crystal  space group  functional  unscreened Drude plasma energy [eV]  smallest principal Drude plasma energy ħω_p [eV]  lowest plasmon energy ħω_pl [eV]  −ε_1/ε_2 at 633 nm  fraction of incident sunlight absorbed by an opaque specimen [%]  T_vis of a 10 nm film [%]
Y3MgZn8  R3m  r2SCAN meta-GGA  3.43  2.70  13.09  0.66  31  24